First-principles data

Calculations on the (100) face of BaAuZnGa₂ [I-4m2, No. 119] (film thickness 6.9 Å) with N12 (remark: doubtful: it includes the strain energy of another functional's geometry) yield a surface energy γ of 0.74 J/m2.

With vdW-DF-cx, we obtain for a neutral vacancy on the indium sublattice in InHS [P-1, No. 2] (periodic cell with 24 atoms) a calculated largest eigenvalue gap in the neighborhood of the Fermi level of 0.528 eV and a calculated electronic gap between occupied and empty levels of 0.000 eV.

Calculations on a substitutional lutetium impurity at the yttrium site in YCu₃Al₂ [Cmcm, No. 63] (1-in-4 replacement) with vdW-DF2 (remark: doubtful: it includes the strain energy of another functional's geometry) yield a substitutional energy of 0.38 eV.

Calculations on a (010) film of Zr3Pt3ZnAl2 (about 12 Å thick ({10-10} on the underlying hexagonal axes), with Ni for the outermost Pt) with PBEsol yield an average nearest-neighbour interatomic distance of 2.587 angstrom, a vertical height h between the lowest and highest atoms of 10.40 angstrom and a nearest-neighbor distance between a substituted site and the rest of the film of 2.486 angstrom.

Calculations on the (11-20) face of GaAl₃BAs₅ [R3m, No. 160] (film thickness 3.9 Å) with r2SCAN+D4 yield an IP of 5.64 eV.

With vdW-DF2, we obtain for ZrTi₄NbN₆ [P3m1, No. 156] an average DOS within approximately ±0.4 eV of the Fermi level of 0.441 states/eV per atom.

With r²SCAN, we obtain for a substitutional bromine impurity at the selenium site in Hf₄SnC₂Se [P-6m2, No. 187] (1-in-4 replacement) a unit-cell parameter a of 3.386 angstrom, a lattice constant c of 13.45 angstrom, an average distance from the dopant site to its 6 nearest neighbors of 2.819 angstrom and a change in cell volume per atom of 0.459 %.

With DD-RSH-CAM, we obtain for a neutral vacancy on the germanium sublattice in Ti₃GeO₈ [P-4m2, No. 115] (periodic cell with 48 atoms) a calculated electronic gap between occupied and empty levels of 3.030 eV, a net spin magnetisation per cell of 4 μ_B and a maximum atom-resolved spin moment of 0.858 μ_B.

Calculations on the (100) face of PdTe₅ [P2/m, No. 10] (film thickness 20.3 Å) with HSE06 yield an average DOS within approximately ±0.2 eV of the Fermi level of 0.385 states/eV per atom.

With MS-B86bl, we obtain for Ti₂NbVO₈ [Imm2, No. 44] (remark: doubtful: it includes the strain energy of another functional's geometry) a heat of formation of -2.69 eV/atom.

With r2SCAN+SOC, we obtain for a substitutional arsenic impurity at the sulfur site (site 4 of 4) in TaWS₄ [R3m, No. 160] (1-in-16 replacement) an average DOS within approximately ±0.4 eV of the Fermi level of 0.323 states/eV per atom.

Calculations on the (010) face of Pb₄CdS₅ [Immm, No. 71] (film thickness 11.7 Å) with MACE-MPA-0 (machine-learned potential) yield a surface energy γ of 0.13 J/m2.

With PBEsol, we obtain for a (110) thin film of MgAg₂Cu (≈11 Å thick, Ag → Cd substitution at the outermost Ag sites) (remark: doubtful) an electron work function of 4.26 eV.

Calculations on a substitutional silicon impurity at the aluminum site in RuNiGaAl [Pmmm, No. 47] (1-in-8 replacement) with r²SCAN yield an average DOS within approximately ±0.4 eV of the Fermi level of 0.334 states/eV per atom.

Calculations on W₆IrCo [Pm-3, No. 200] with MS-B86bl yield an average DOS within approximately ±0.4 eV of the Fermi level of 0.970 states/eV per atom, a DOS spin polarization near E_F of -6.22 % and a maximum atom-resolved spin moment of 1.414 μ_B.

Calculations on a (100) film of WAgCu (about 11 Å thick, with Ni for the outermost Ag) with AM05 yield an electron work function of 4.19 eV.